Computed values

We ran HSE06 on a defect pair of a La substitutional on Zr and a Ta substitutional on Hf (LaZr–TaHf) in HZO in Pc (polar orthorhombic phase, Hf and Zr in alternate (001) planes, charge +1, spin 1/2, about C1 symmetry, nucleus: Ta with 7 O at 1.93 to 2.24 Å, part of the defect, 5.12 Å from the atom with the most spin) (remark: transition-metal guests' couplings missed their lab check; a lower, rearranged state exists; the isotropic part lacks core polarization; in a test radical the isotropic part was over 25% off the all-electron value) and found that its anisotropic hf constant b(¹⁸¹Ta) (defined by A∥ = a + 2b) is 0.13 MHz.